Calculated properties

We ran HSE06 on the point defect Br_O in Sc₉In₃O₂ [P3̄m1, #164] (1/4 substitution) and found that its near-Fermi-level density of states (DOS, window half-width ≈ 0.4 eV) is 0.738 states/eV per atom.
When the (11-20) surface of TiTa2WN4 [P3m1] (5.8 Å film) is calculated with r²SCAN+D3(BJ)+SOC, the near-Fermi-level density of states (DOS, window half-width ≈ 0.2 eV) is 0.604 states/eV per atom.